r2SCAN predicts that tetragonal CdIn2SnP4 (cadmium indium tin phosphide) in I-42m has a ΔHf of -0.28 eV atom⁻¹.

r2SCAN predicts that orthorhombic La4Ni3O10 (lanthanum nickel oxide) in Cmce has a ΔHf of -2.69 eV atom⁻¹.

r2SCAN+rVV10 gives trigonal Hg2Sb3 (mercury antimonide) in P-31m a ΔHf of 0.10 eV atom⁻¹.

r2SCAN predicts that hexagonal Li2O2 in P63/mmc has a ΔHf of -1.53 eV atom⁻¹. Measurements on Li2O2 (P63/mmc) find a formation enthalpy of -151.2 kcal/mol (298 K).

r2SCAN0 predicts that cubic Ba16O15Te in Im-3m has a ΔHf of -2.62 eV atom⁻¹.

PBEsol gives orthorhombic HfRuGe2 (hafnium ruthenium germanide) in Pbam a ΔHf of -0.62 eV atom⁻¹.

r2SCAN predicts that HePd28Au20 in P4/mmm (no spin) has a ΔHf of -0.01 eV atom⁻¹.

r2SCAN+rVV10 gives orthorhombic Na2PtSb2 (sodium platinum antimonide) in Cmmm a ΔHf of -0.36 eV atom⁻¹.

r2SCAN+rVV10 predicts that tetragonal AgZnGaTe3 (silver zinc gallium telluride) in P-4 has a ΔHf of -0.36 eV atom⁻¹.

r2SCAN gives tetragonal CoTa2O6 (cobalt tantalum oxide) in P42/mnm a ΔHf of -2.69 eV atom⁻¹.

r2SCAN gives trigonal SrMgO2 (strontium magnesium oxide) in P3121 a ΔHf of -2.85 eV atom⁻¹.

r2SCAN predicts that InAlN2 in P21 has a ΔHf of -0.85 eV atom⁻¹.

r2SCAN gives cubic Zr3Zn3N (zirconium zinc nitride) in Fd-3m a ΔHf of -0.85 eV atom⁻¹.

r2SCAN+rVV10 gives tetragonal Y-Mg-Cu compound YMg8Cu4 in I4/mmm a ΔHf of -0.07 eV atom⁻¹.

r2SCAN gives cubic Hf-Cu compound HfCu3 in Pm-3m a ΔHf of 0.12 eV atom⁻¹.

HSE06 predicts that monoclinic Ca2AlTaO6 (calcium aluminum tantalum oxide) in P21/c has a ΔHf of -3.17 eV atom⁻¹.

optB86b-vdW gives trigonal In2CrTe4 (indium chromium telluride) in P-3m1 a ΔHf of -0.19 eV atom⁻¹.

HSE06+D3 predicts that monoclinic Pb15ZnO16 (lead zinc oxide) in Cm has a ΔHf of -1.03 eV atom⁻¹.

r2SCANh predicts that La17Bi6ScO36 in P1 has a ΔHf of -3.05 eV atom⁻¹.

r2SCAN gives orthorhombic Ce3Rh4Si4 (cerium rhodium silicide) in Immm a ΔHf of -1.07 eV atom⁻¹.

r2SCAN gives orthorhombic BaCoN (barium cobalt nitride) in Pnma a ΔHf of -0.55 eV atom⁻¹.

optB86b-vdW gives monoclinic PbSeO3 in P21/m a ΔHf of -1.13 eV atom⁻¹. In experiments on it, the formation enthalpy is -532.08 kJ/mol (single crystal, 298 K, solution calorimetry).

r2SCAN+rVV10 predicts that hexagonal Ti2Ge (titanium germanide) in P63/mmc has a ΔHf of -0.63 eV atom⁻¹.

r2SCAN+U gives monoclinic MgNiSi2O6 in C2/c a ΔHf of -2.76 eV atom⁻¹.